When the (001) face of orthorhombic MoSi2 (moly disilicide) [Pnma, no. 62] (16.7 Å thick film) is calculated with WC, the density of states within about 0.2 eV of the Fermi level is 0.188 states/eV per atom.